Relaxed structures from a DFT study of W on Si's site at the C core of the basal 90° Shockley partial in SiC (P63mc)

They can include metastable forms and reference structures, such as a clean host or a free molecule. Learned potentials proposed many of the starting structures, and made any amorphous part.

The defect in the dipole's cell (C448Si447W, charge -1, net moment 1 μB), relaxed in r2SCAN:
896
Lattice="19.5527 -20.1928 -1.5565 17.7566 20.1928 1.5522 0 0 12.3107" pbc="T T T"
C 17.574 -17.965 -0.024
Si 19.366 -17.342 -0.022
C 19.451 -15.448 -0.02
Si 15.937 -14.798 -0.018
Si 21.24 -14.821 -0.02
C 15.969 -12.908 -0.015
C 21.281 -12.917 -0.018
Si 14.205 -12.28 -0.014
Si 19.511 -12.287 -0.016
Si 24.85 -12.303 -0.02
C 14.207 -10.409 -0.012
C 19.521 -10.395 -0.013
C 24.864 -10.391 -0.015
Si 12.432 -9.799 -0.013
Si 17.743 -9.767 -0.011
Si 23.083 -9.752 -0.013
Si 28.433 -9.759 -0.015
C 12.42 -7.931 -0.017
C 17.724 -7.876 -0.008
C 23.077 -7.841 -0.009
C 28.443 -7.828 -0.009
Si 8.885 -7.346 -0.026
Si 14.177 -7.292 -0.009
Si 19.492 -7.241 -0.008
Si 24.859 -7.195 -0.009
Si 30.236 -7.205 -0.018
C 8.894 -5.495 -0.048
C 14.143 -5.42 -0.005
C 19.441 -5.351 -0.005
C 24.831 -5.283 -0.003
C 30.262 -5.287 -0.024
Si 10.659 -4.899 -0.013
Si 5.418 -4.79 -0.024
Si 15.881 -4.752 -0.003
Si 21.204 -4.705 -0.007
Si 32.084 -4.689 -0.016
Si 26.62 -4.617 0.03
C 10.679 -3.08 -0.006
C 5.5 -2.911 -0.025
C 15.787 -2.863 0.004
C 21.09 -2.81 -0.009
C 32.164 -2.784 -0.023
Si 13.999 -2.259 0.01
Si 3.789 -2.224 -0.016
Si 19.269 -2.198 -0.001
Si 24.643 -2.114 0.012
Si 30.376 -2.108 -0.034
C 13.787 -0.374 0.027
C 3.958 -0.331 -0.012
C 19.059 -0.313 0.002
C 36.005 -0.303 -0.018
C 26.565 -2.683 0.09
Si 11.953 0.201 0.083
Si 27.167 0.537 0.369
W 9.021 0.131 1.317
C 8.123 -2.958 1.421
Si 25.077 0.536 1.404
C 20.224 -17.977 1.52
Si 22.034 -17.359 1.52
C 22.114 -15.46 1.52
C 16.803 -15.434 1.52
Si 18.582 -14.808 1.518
Si 23.915 -14.843 1.518
C 13.324 -12.887 1.526
C 18.622 -12.912 1.522
C 23.95 -12.93 1.521
Si 16.856 -12.284 1.523
Si 22.176 -12.291 1.522
C 11.55 -10.417 1.528
C 16.861 -10.401 1.526
C 22.19 -10.39 1.525
C 27.539 -10.402 1.525
Si 9.773 -9.81 1.525
Si 15.086 -9.782 1.528
Si 20.408 -9.76 1.527
Si 25.76 -9.75 1.525
C 9.769 -7.948 1.515
C 15.068 -7.901 1.53
C 20.393 -7.861 1.53
C 25.763 -7.827 1.529
Si 11.539 -7.341 1.527
Si 16.827 -7.259 1.532
Si 22.168 -7.223 1.53
Si 27.55 -7.185 1.534
C 11.528 -5.492 1.53
C 6.276 -5.434 1.511
C 16.779 -5.376 1.536
C 22.121 -5.329 1.533
C 27.558 -5.266 1.545
Si 8.05 -4.839 1.476
Si 13.258 -4.803 1.534
Si 18.53 -4.727 1.535
Si 23.894 -4.674 1.534
Si 29.386 -4.655 1.53
C 2.898 -2.859 1.526
C 13.198 -2.925 1.546
C 18.418 -2.834 1.538
C 23.777 -2.78 1.536
C 29.455 -2.758 1.529
Si 11.429 -2.34 1.532
Si 6.416 -2.246 1.484
Si 16.613 -2.219 1.547
Si 21.94 -2.174 1.535
Si 33.119 -2.174 1.519
C 6.622 -0.395 1.477
C 1.336 -0.312 1.535
C 21.693 -0.292 1.533
C 33.358 -0.281 1.493
Si 3.147 0.306 1.535
Si 19.892 0.328 1.544
Si 35.159 0.336 1.513
Si 29.924 0.393 1.519
C 3.339 2.201 1.532
C 8.85 2.192 1.494
C 19.721 2.221 1.546
Si 10.7 2.719 1.542
Si 5.164 2.809 1.525
Si 21.464 2.866 1.542
Si 31.855 2.892 1.537
C 5.238 4.712 1.53
C 10.672 4.651 1.542
C 16.06 4.708 1.547
C 21.392 4.75 1.546
C 31.918 4.777 1.538
Si 7.047 5.319 1.52
Si 12.453 5.304 1.546
Si 17.83 5.353 1.545
Si 28.423 5.456 1.546
C 7.073 7.241 1.532
C 12.439 7.223 1.544
C 17.795 7.25 1.544
C 23.116 7.284 1.547
C 28.424 7.319 1.542
Si 10.651 7.853 1.542
Si 16.008 7.867 1.544
Si 21.34 7.89 1.545
Si 26.649 7.915 1.548
C 10.657 9.774 1.543
C 16.006 9.764 1.544
C 21.33 9.769 1.542
C 26.643 9.774 1.54
Si 14.229 10.401 1.544
Si 19.559 10.4 1.542
Si 24.868 10.387 1.541
C 14.254 12.309 1.544
C 19.576 12.291 1.54
C 24.869 12.254 1.535
Si 16.043 12.93 1.543
Si 21.353 12.908 1.537
C 16.1 14.825 1.542
C 21.397 14.789 1.535
Si 17.897 15.453 1.541
C 18.007 17.349 1.542
Si 16.259 17.995 1.541
Si 27.662 -2.093 1.605
C 11.18 -0.495 1.563
C 16.391 -0.335 1.564
Si 14.554 0.271 1.588
C 14.369 2.169 1.56
C 30.08 2.286 1.554
C 24.907 2.387 1.551
Si 16.139 2.814 1.552
Si 26.659 2.991 1.6
C 26.661 4.845 1.572
Si 23.143 5.405 1.551
C 28.154 -0.24 1.734
Si 8.889 -7.339 3.049
C 8.896 -5.48 3.033
C 5.536 -2.894 3.043
Si 8.936 -2.442 3.018
Si 24.683 -2.118 3.044
C 8.902 -0.629 2.981
C 24.409 -0.236 3.001
C 30.818 -0.25 3.009
Si 5.845 0.261 3.026
Si 32.561 0.36 3.044
Si 7.894 2.769 3.023
C 17.569 -17.964 3.055
Si 19.361 -17.339 3.055
C 19.447 -15.446 3.057
Si 15.947 -14.784 3.06
Si 21.237 -14.819 3.056
C 15.976 -12.9 3.063
C 21.279 -12.916 3.059
Si 14.208 -12.282 3.066
Si 19.509 -12.287 3.061
Si 24.851 -12.302 3.059
C 14.209 -10.411 3.068
C 19.52 -10.395 3.065
C 24.865 -10.391 3.063
Si 12.434 -9.803 3.067
Si 17.742 -9.768 3.067
Si 23.083 -9.751 3.064
Si 28.433 -9.757 3.066
C 12.424 -7.939 3.066
C 17.722 -7.877 3.07
C 23.077 -7.841 3.068
C 28.443 -7.827 3.074
Si 14.178 -7.292 3.069
Si 19.49 -7.241 3.07
Si 24.86 -7.196 3.068
Si 30.237 -7.205 3.074
C 14.143 -5.419 3.074
C 19.438 -5.353 3.074
C 24.834 -5.286 3.069
C 30.264 -5.288 3.081
Si 10.659 -4.876 3.064
Si 5.434 -4.781 3.051
Si 15.88 -4.75 3.077
Si 21.201 -4.707 3.072
Si 32.09 -4.697 3.069
Si 26.623 -4.619 3.074
C 10.666 -3.024 3.083
C 15.78 -2.86 3.086
C 21.083 -2.815 3.073
C 32.183 -2.802 3.071
C 26.573 -2.687 3.077
Si 13.984 -2.256 3.094
Si 3.813 -2.225 3.057
Si 19.265 -2.199 3.078
Si 30.414 -2.112 3.065
C 13.694 -0.379 3.149
C 4.007 -0.332 3.069
C 19.046 -0.315 3.076
C 35.997 -0.301 3.064
Si 0.502 0.323 3.076
Si 17.241 0.307 3.09
Si 22.552 0.361 3.051
C 11.633 2.095 3.1
C 6.053 2.164 3.055
C 17.064 2.202 3.087
C 22.351 2.248 3.083
C 32.706 2.254 3.069
C 27.523 2.376 3.146
Si 13.428 2.763 3.096
Si 18.817 2.842 3.082
Si 24.067 2.93 3.101
Si 34.482 2.87 3.067
Si 29.273 2.997 3.089
C 7.939 4.68 3.058
C 13.365 4.671 3.087
C 18.736 4.73 3.083
C 24.027 4.801 3.101
C 29.297 4.848 3.08
Si 9.751 5.282 3.076
Si 15.145 5.327 3.086
Si 20.495 5.375 3.083
Si 25.779 5.445 3.106
Si 31.067 5.433 3.077
C 9.755 7.214 3.081
C 15.117 7.235 3.084
C 20.461 7.264 3.083
C 25.767 7.31 3.091
Si 7.975 7.868 3.075
Si 13.328 7.857 3.084
Si 18.68 7.879 3.082
Si 23.992 7.906 3.086
Si 29.309 7.915 3.081
C 13.331 9.767 3.083
C 18.673 9.768 3.081
C 23.984 9.772 3.08
Si 11.553 10.419 3.082
Si 16.899 10.4 3.081
Si 22.214 10.399 3.079
C 11.57 12.345 3.084
C 16.923 12.299 3.081
C 22.226 12.281 3.076
Si 18.705 12.924 3.079
Si 24.001 12.886 3.072
Si 13.369 12.951 3.082
C 18.761 14.813 3.079
C 13.414 14.852 3.081
Si 20.549 15.441 3.075
Si 15.226 15.468 3.08
C 15.33 17.366 3.079
Si 18.918 17.985 3.081
Si 11.768 0.18 3.166
Si 27.873 0.563 3.44
Si 8.414 0.24 4.481
Si 29.967 0.539 4.467
C 20.223 -17.975 4.591
Si 22.031 -17.355 4.592
C 22.111 -15.458 4.593
C 16.8 -15.435 4.598
Si 18.579 -14.808 4.597
Si 23.912 -14.842 4.591
C 13.321 -12.894 4.605
C 18.621 -12.912 4.6
C 23.948 -12.929 4.596
Si 16.855 -12.283 4.603
Si 22.175 -12.29 4.598
C 11.551 -10.417 4.606
C 16.861 -10.401 4.606
C 22.19 -10.389 4.602
C 27.539 -10.402 4.602
Si 9.774 -9.812 4.601
Si 15.085 -9.78 4.607
Si 20.409 -9.759 4.604
Si 25.76 -9.748 4.603
C 9.771 -7.952 4.589
C 15.067 -7.899 4.61
C 20.395 -7.859 4.608
C 25.762 -7.825 4.607
Si 11.538 -7.34 4.602
Si 16.827 -7.259 4.61
Si 22.171 -7.22 4.607
Si 27.546 -7.176 4.613
C 6.266 -5.454 4.59
C 11.527 -5.487 4.605
C 16.778 -5.375 4.615
C 22.128 -5.323 4.609
C 27.536 -5.241 4.624
Si 8.037 -4.879 4.581
Si 13.261 -4.809 4.616
Si 18.53 -4.727 4.613
Si 23.905 -4.667 4.607
Si 29.341 -4.604 4.606
C 8.087 -3.03 4.553
C 2.906 -2.855 4.599
C 13.204 -2.929 4.634
C 18.417 -2.835 4.617
C 23.811 -2.764 4.599
C 29.338 -2.63 4.601
Si 6.415 -2.279 4.587
Si 16.615 -2.219 4.623
Si 21.951 -2.171 4.604
Si 33.13 -2.175 4.601
C 6.63 -0.379 4.626
C 1.368 -0.312 4.617
C 16.406 -0.334 4.63
C 21.693 -0.292 4.581
C 33.358 -0.283 4.598
Si 3.2 0.303 4.625
Si 14.587 0.277 4.644
Si 19.89 0.328 4.604
Si 35.157 0.337 4.605
Si 25.117 0.387 4.6
C 8.783 2.11 4.552
C 3.36 2.197 4.618
C 14.388 2.174 4.631
C 19.716 2.221 4.62
C 24.954 2.285 4.632
C 30.137 2.389 4.617
Si 10.674 2.682 4.617
Si 5.193 2.789 4.614
Si 16.15 2.819 4.625
Si 21.457 2.866 4.619
Si 31.888 2.935 4.611
C 10.65 4.622 4.622
C 5.248 4.699 4.614
C 16.065 4.711 4.624
C 21.389 4.752 4.622
C 26.659 4.832 4.648
C 31.937 4.806 4.613
Si 7.053 5.316 4.606
Si 12.445 5.291 4.623
Si 17.833 5.355 4.622
Si 23.136 5.418 4.627
Si 28.423 5.445 4.629
C 7.074 7.239 4.614
C 12.433 7.215 4.622
C 17.796 7.251 4.621
C 23.113 7.292 4.624
C 28.424 7.312 4.623
Si 10.65 7.856 4.619
Si 16.01 7.868 4.621
Si 21.338 7.894 4.621
Si 26.649 7.913 4.626
C 10.657 9.776 4.621
C 16.007 9.765 4.62
C 21.329 9.771 4.618
C 26.644 9.772 4.618
Si 14.23 10.404 4.62
Si 19.56 10.402 4.619
Si 24.87 10.389 4.616
C 14.254 12.312 4.62
C 19.579 12.294 4.617
C 24.872 12.259 4.61
Si 16.044 12.932 4.619
Si 21.357 12.913 4.615
C 16.1 14.826 4.618
C 21.407 14.797 4.612
Si 17.899 15.455 4.617
C 18.008 17.352 4.619
Si 16.257 17.996 4.619
Si 11.436 -2.388 4.656
Si 27.38 -2.063 4.672
Si 26.665 2.972 4.674
C 26.892 -0.232 4.797
C 11.025 -0.56 4.882
C 9.502 -0.556 5.684
Si 8.99 -2.392 6.033
C 17.571 -17.965 6.128
Si 19.361 -17.34 6.129
C 19.448 -15.446 6.134
Si 15.936 -14.798 6.138
Si 21.236 -14.818 6.132
C 15.969 -12.908 6.14
C 21.279 -12.915 6.136
Si 14.205 -12.28 6.142
Si 19.51 -12.286 6.139
Si 24.849 -12.302 6.134
C 14.207 -10.409 6.144
C 19.52 -10.395 6.142
C 24.864 -10.391 6.14
Si 12.432 -9.8 6.146
Si 17.743 -9.767 6.144
Si 23.083 -9.751 6.142
Si 28.434 -9.757 6.141
C 12.42 -7.931 6.147
C 17.724 -7.875 6.147
C 23.077 -7.841 6.146
C 28.444 -7.827 6.146
Si 8.89 -7.361 6.129
Si 19.492 -7.24 6.147
Si 24.859 -7.195 6.147
Si 30.237 -7.205 6.137
C 8.901 -5.518 6.112
C 30.262 -5.287 6.132
Si 5.421 -4.801 6.126
Si 21.204 -4.705 6.148
Si 32.084 -4.69 6.139
C 5.508 -2.914 6.117
C 21.09 -2.81 6.146
C 32.163 -2.784 6.131
Si 3.804 -2.231 6.144
Si 30.375 -2.108 6.121
C 24.232 -0.26 6.104
C 36.01 -0.303 6.134
C 30.638 -0.217 6.073
Si 0.502 0.324 6.143
Si 22.488 0.352 6.131
Si 32.493 0.37 6.115
C 32.693 2.255 6.147
Si 7.947 2.74 6.127
Si 34.476 2.867 6.147
C 7.95 4.661 6.144
Si 23.995 12.874 6.149
Si 14.177 -7.29 6.15
C 14.141 -5.415 6.158
C 19.441 -5.351 6.15
C 24.831 -5.283 6.152
Si 10.656 -4.901 6.152
Si 15.882 -4.752 6.156
Si 26.62 -4.616 6.185
C 10.668 -3.073 6.176
C 15.787 -2.862 6.166
C 26.565 -2.682 6.245
Si 14.001 -2.258 6.174
Si 19.269 -2.198 6.153
Si 24.643 -2.114 6.167
C 13.794 -0.372 6.197
C 4.061 -0.338 6.192
C 19.058 -0.313 6.156
Si 5.938 0.249 6.228
Si 11.996 0.217 6.25
Si 17.241 0.309 6.17
C 11.683 2.116 6.161
C 6.092 2.15 6.172
C 17.063 2.202 6.168
C 22.342 2.247 6.153
C 27.511 2.353 6.225
Si 13.458 2.787 6.164
Si 18.819 2.84 6.162
Si 24.061 2.935 6.155
Si 29.265 2.945 6.172
C 13.377 4.685 6.163
C 18.737 4.729 6.162
C 24.024 4.803 6.159
C 29.29 4.817 6.166
Si 9.756 5.285 6.156
Si 15.154 5.335 6.161
Si 20.496 5.374 6.161
Si 25.779 5.442 6.18
Si 31.061 5.422 6.155
C 9.756 7.216 6.157
C 15.121 7.239 6.16
C 20.461 7.264 6.16
C 25.767 7.308 6.167
Si 7.975 7.871 6.153
Si 13.331 7.858 6.159
Si 18.681 7.88 6.16
Si 23.992 7.905 6.162
Si 29.309 7.915 6.159
C 13.333 9.765 6.159
C 18.673 9.768 6.158
C 23.984 9.771 6.156
Si 11.555 10.415 6.16
Si 16.899 10.4 6.159
Si 22.213 10.396 6.156
C 11.576 12.334 6.162
C 16.923 12.3 6.158
C 22.222 12.275 6.153
Si 13.372 12.948 6.161
Si 18.706 12.924 6.156
C 13.42 14.848 6.162
C 18.763 14.814 6.154
Si 20.552 15.442 6.151
Si 15.229 15.467 6.158
C 15.336 17.364 6.158
Si 18.925 17.985 6.156
Si 27.167 0.537 6.525
Si 9.44 0.203 7.439
Si 8.037 -4.882 7.629
C 8.078 -3.038 7.553
C 33.355 -0.282 7.644
Si 25.076 0.536 7.559
C 8.967 2.101 7.606
C 20.217 -17.976 7.667
Si 22.024 -17.354 7.667
C 22.109 -15.457 7.67
C 16.803 -15.434 7.675
Si 18.581 -14.808 7.673
Si 23.91 -14.839 7.666
C 13.325 -12.888 7.681
C 18.621 -12.912 7.677
C 23.947 -12.927 7.672
Si 16.856 -12.284 7.678
Si 22.174 -12.29 7.676
C 11.55 -10.419 7.684
C 16.861 -10.401 7.682
C 22.189 -10.389 7.68
C 27.539 -10.402 7.679
Si 9.774 -9.813 7.683
Si 15.086 -9.782 7.684
Si 20.408 -9.76 7.682
Si 25.76 -9.75 7.68
C 9.77 -7.952 7.675
C 15.069 -7.901 7.686
C 20.393 -7.861 7.685
C 25.763 -7.827 7.684
Si 11.536 -7.334 7.69
Si 16.828 -7.259 7.687
Si 22.168 -7.223 7.685
Si 27.55 -7.185 7.69
C 6.261 -5.455 7.668
C 11.52 -5.476 7.699
C 16.781 -5.376 7.692
C 22.122 -5.329 7.688
C 27.558 -5.265 7.701
Si 13.251 -4.794 7.696
Si 18.532 -4.727 7.691
Si 23.894 -4.674 7.689
Si 29.386 -4.655 7.685
C 2.893 -2.866 7.675
C 13.182 -2.905 7.713
C 18.422 -2.834 7.694
C 23.778 -2.78 7.691
C 29.455 -2.758 7.684
Si 6.382 -2.354 7.671
Si 11.411 -2.317 7.709
Si 16.62 -2.218 7.704
Si 21.94 -2.173 7.69
Si 33.118 -2.174 7.673
C 1.34 -0.314 7.681
C 16.402 -0.333 7.719
C 21.693 -0.292 7.687
Si 3.15 0.307 7.689
Si 14.579 0.281 7.749
Si 19.893 0.329 7.698
Si 35.155 0.336 7.662
Si 29.924 0.393 7.674
C 3.342 2.201 7.685
C 14.379 2.175 7.717
C 19.721 2.221 7.7
C 30.079 2.286 7.709
C 24.907 2.387 7.707
Si 5.173 2.803 7.684
Si 10.752 2.756 7.694
Si 16.148 2.819 7.708
Si 21.464 2.866 7.697
Si 31.854 2.891 7.692
C 5.24 4.707 7.684
C 10.685 4.662 7.698
C 16.064 4.712 7.702
C 21.392 4.751 7.701
C 26.661 4.845 7.728
C 31.918 4.777 7.693
Si 7.05 5.316 7.675
Si 12.465 5.314 7.702
Si 17.833 5.355 7.7
Si 23.143 5.405 7.706
Si 28.423 5.455 7.701
C 7.072 7.24 7.688
C 12.441 7.227 7.7
C 17.796 7.251 7.699
C 23.117 7.284 7.702
C 28.424 7.318 7.697
Si 10.652 7.855 7.698
Si 16.01 7.869 7.7
Si 21.34 7.89 7.699
Si 26.649 7.914 7.704
C 10.658 9.775 7.699
C 16.007 9.765 7.698
C 21.33 9.767 7.696
C 26.644 9.773 7.696
Si 14.229 10.402 7.699
Si 19.559 10.399 7.696
Si 24.868 10.385 7.695
C 14.254 12.309 7.699
C 19.576 12.29 7.695
C 24.869 12.251 7.689
Si 16.044 12.93 7.697
Si 21.353 12.906 7.692
C 16.1 14.825 7.696
C 21.398 14.788 7.689
Si 17.899 15.453 7.694
C 18.01 17.349 7.693
Si 16.261 17.995 7.694
Si 27.662 -2.093 7.76
C 11.194 -0.426 7.792
Si 26.659 2.99 7.756
C 6.751 -0.516 7.87
C 28.154 -0.24 7.89
C 8.265 -0.53 8.64
Si 8.81 -2.355 9.097
C 17.568 -17.965 9.21
Si 19.36 -17.341 9.209
C 19.447 -15.447 9.212
Si 15.947 -14.785 9.216
Si 21.236 -14.819 9.211
C 15.976 -12.901 9.219
C 21.279 -12.916 9.214
Si 14.208 -12.282 9.221
Si 19.509 -12.287 9.217
Si 24.851 -12.304 9.211
C 14.208 -10.411 9.223
C 19.52 -10.395 9.221
C 24.865 -10.392 9.218
Si 12.434 -9.802 9.222
Si 17.743 -9.769 9.222
Si 23.084 -9.752 9.22
Si 28.433 -9.757 9.221
C 12.425 -7.938 9.221
C 17.724 -7.877 9.225
C 23.077 -7.841 9.223
C 28.443 -7.827 9.229
Si 8.887 -7.344 9.208
Si 14.179 -7.291 9.223
Si 19.491 -7.241 9.225
Si 24.86 -7.196 9.223
Si 30.237 -7.205 9.23
C 8.884 -5.489 9.189
C 14.144 -5.417 9.226
C 19.44 -5.353 9.229
C 24.834 -5.286 9.225
C 30.265 -5.288 9.236
Si 5.413 -4.813 9.215
Si 10.624 -4.839 9.217
Si 15.882 -4.75 9.232
Si 21.203 -4.707 9.227
Si 32.091 -4.697 9.225
Si 26.623 -4.619 9.23
C 5.495 -2.937 9.213
C 10.579 -2.949 9.229
C 15.786 -2.859 9.239
C 21.085 -2.815 9.228
C 32.184 -2.802 9.226
C 26.573 -2.687 9.232
Si 3.785 -2.242 9.215
Si 19.268 -2.199 9.233
Si 24.683 -2.118 9.2
Si 30.414 -2.112 9.22
C 3.958 -0.343 9.228
C 19.051 -0.315 9.232
C 35.987 -0.302 9.21
C 24.409 -0.236 9.157
C 30.818 -0.25 9.164
Si 0.485 0.324 9.219
Si 17.25 0.31 9.248
Si 22.552 0.361 9.206
Si 32.561 0.359 9.198
C 6.053 2.141 9.204
C 17.066 2.204 9.245
C 22.351 2.248 9.238
C 32.706 2.253 9.224
Si 7.931 2.719 9.15
Si 18.819 2.843 9.239
Si 34.481 2.869 9.221
Si 29.273 2.997 9.245
C 7.945 4.648 9.193
C 13.372 4.68 9.244
C 18.737 4.731 9.239
C 29.297 4.848 9.235
Si 9.752 5.278 9.231
Si 15.151 5.332 9.243
Si 20.496 5.375 9.239
Si 31.068 5.432 9.233
C 9.754 7.211 9.235
C 15.12 7.238 9.239
C 20.461 7.264 9.238
C 25.767 7.31 9.247
Si 7.975 7.869 9.229
Si 13.33 7.858 9.241
Si 18.681 7.879 9.237
Si 23.992 7.905 9.241
Si 29.309 7.913 9.237
C 13.332 9.767 9.239
C 18.673 9.766 9.236
C 23.983 9.77 9.235
Si 11.553 10.419 9.238
Si 16.899 10.399 9.237
Si 22.212 10.393 9.234
C 11.57 12.345 9.239
C 16.921 12.298 9.236
C 22.219 12.272 9.231
Si 18.703 12.921 9.234
Si 23.993 12.871 9.227
Si 13.369 12.951 9.237
C 18.758 14.81 9.232
C 13.414 14.851 9.235
Si 20.546 15.433 9.229
Si 15.226 15.467 9.234
C 15.329 17.365 9.231
Si 18.915 17.982 9.231
Si 13.996 -2.253 9.253
C 13.729 -0.371 9.306
Si 5.759 0.244 9.255
C 11.66 2.114 9.266
C 27.523 2.375 9.302
Si 13.446 2.777 9.26
Si 24.066 2.93 9.257
C 24.027 4.801 9.256
Si 25.779 5.444 9.262
Si 11.855 0.206 9.372
Si 27.873 0.563 9.596
Si 8.321 0.193 10.461
Si 29.968 0.538 10.623
C 20.221 -17.977 10.747
Si 22.027 -17.356 10.746
C 22.112 -15.458 10.748
Si 23.912 -14.84 10.744
C 23.949 -12.928 10.75
C 9.768 -7.947 10.748
Si 11.535 -7.331 10.749
C 11.519 -5.473 10.743
Si 8.019 -4.87 10.721
C 8.044 -3.021 10.672
C 21.694 -0.292 10.737
C 8.768 2.079 10.695
Si 7.052 5.306 10.745
C 16.801 -15.436 10.754
Si 18.581 -14.81 10.754
C 13.321 -12.894 10.76
C 18.622 -12.914 10.756
Si 16.856 -12.284 10.759
Si 22.176 -12.291 10.753
C 11.549 -10.417 10.76
C 16.861 -10.401 10.761
C 22.19 -10.39 10.758
C 27.538 -10.405 10.756
Si 9.773 -9.809 10.758
Si 15.086 -9.78 10.761
Si 20.409 -9.759 10.76
Si 25.76 -9.75 10.758
C 15.069 -7.9 10.762
C 20.395 -7.859 10.763
C 25.762 -7.826 10.763
Si 16.828 -7.259 10.764
Si 22.171 -7.22 10.763
Si 27.546 -7.176 10.768
C 6.256 -5.463 10.75
C 16.78 -5.376 10.768
C 22.128 -5.323 10.765
C 27.536 -5.242 10.78
Si 13.259 -4.808 10.765
Si 18.531 -4.727 10.768
Si 23.905 -4.667 10.762
Si 29.341 -4.604 10.762
C 2.889 -2.864 10.756
C 13.203 -2.934 10.774
C 18.42 -2.835 10.772
C 23.812 -2.764 10.755
C 29.338 -2.63 10.756
Si 11.437 -2.376 10.788
Si 6.37 -2.29 10.753
Si 16.62 -2.219 10.779
Si 21.952 -2.171 10.76
Si 33.129 -2.175 10.756
Si 27.38 -2.064 10.827
C 6.554 -0.397 10.793
C 1.323 -0.314 10.758
C 16.417 -0.333 10.786
C 33.357 -0.283 10.753
Si 3.128 0.306 10.768
Si 14.602 0.28 10.811
Si 19.891 0.328 10.762
Si 35.155 0.336 10.759
Si 25.117 0.387 10.755
C 3.338 2.2 10.758
C 14.39 2.176 10.793
C 19.716 2.221 10.776
C 24.954 2.285 10.788
C 30.138 2.388 10.772
Si 10.665 2.672 10.779
Si 5.17 2.804 10.752
Si 16.151 2.821 10.786
Si 21.457 2.866 10.775
Si 31.889 2.934 10.767
Si 26.665 2.972 10.829
C 10.644 4.617 10.776
C 5.24 4.707 10.755
C 16.067 4.712 10.78
C 21.389 4.752 10.778
C 26.659 4.832 10.803
C 31.938 4.805 10.769
Si 12.442 5.289 10.78
Si 17.834 5.355 10.778
Si 23.136 5.418 10.783
Si 28.423 5.444 10.784
C 7.074 7.233 10.762
C 12.431 7.214 10.777
C 17.797 7.252 10.777
C 23.113 7.291 10.78
C 28.424 7.311 10.778
Si 10.648 7.853 10.775
Si 16.01 7.868 10.778
Si 21.337 7.892 10.777
Si 26.649 7.913 10.783
C 10.657 9.774 10.776
C 16.007 9.765 10.776
C 21.327 9.768 10.774
C 26.643 9.771 10.775
Si 14.229 10.403 10.777
Si 19.557 10.399 10.775
Si 24.869 10.386 10.773
C 14.253 12.311 10.776
C 19.573 12.288 10.773
C 24.869 12.254 10.767
Si 16.043 12.931 10.775
Si 21.349 12.902 10.771
C 16.098 14.825 10.773
C 21.391 14.781 10.768
Si 17.896 15.453 10.771
C 18.003 17.35 10.769
Si 16.253 17.995 10.771
C 11.06 -0.553 10.963
C 26.892 -0.232 10.953
C 9.523 -0.629 11.564
Si 9.005 -2.388 12.119
C 30.64 -0.217 12.229
C 24.233 -0.26 12.26
Si 0.493 0.323 12.303
Si 5.793 0.271 12.326
Si 17.241 0.308 12.33
Si 22.488 0.351 12.287
Si 32.495 0.369 12.272
C 11.656 2.107 12.322
C 6.031 2.169 12.294
C 17.063 2.201 12.326
C 22.342 2.247 12.309
C 32.695 2.255 12.304
Si 7.879 2.736 12.264
Si 13.438 2.78 12.324
Si 18.818 2.84 12.319
Si 24.061 2.934 12.31
Si 29.265 2.945 12.327
Si 34.478 2.866 12.304
C 7.938 4.662 12.285
C 13.371 4.681 12.319
C 18.736 4.729 12.318
C 24.024 4.803 12.314
C 29.29 4.817 12.321
Si 9.748 5.277 12.311
Si 15.148 5.332 12.317
Si 20.496 5.373 12.317
Si 25.779 5.442 12.336
Si 31.061 5.422 12.311
C 9.754 7.212 12.313
C 15.119 7.237 12.315
C 20.461 7.263 12.317
C 25.767 7.308 12.323
Si 7.974 7.866 12.305
Si 13.329 7.855 12.315
Si 18.68 7.878 12.316
Si 23.992 7.905 12.319
Si 29.308 7.916 12.314
C 13.333 9.764 12.314
C 18.672 9.766 12.315
C 23.984 9.771 12.313
Si 11.555 10.414 12.315
Si 16.898 10.399 12.315
Si 22.211 10.393 12.313
C 11.576 12.333 12.317
C 16.921 12.298 12.314
C 22.218 12.271 12.309
Si 13.371 12.948 12.317
Si 18.703 12.921 12.312
Si 23.992 12.869 12.307
C 13.42 14.848 12.318
C 18.756 14.811 12.311
Si 20.544 15.435 12.308
Si 15.229 15.466 12.314
C 15.336 17.364 12.314
Si 18.911 17.983 12.31
C 27.511 2.353 12.381
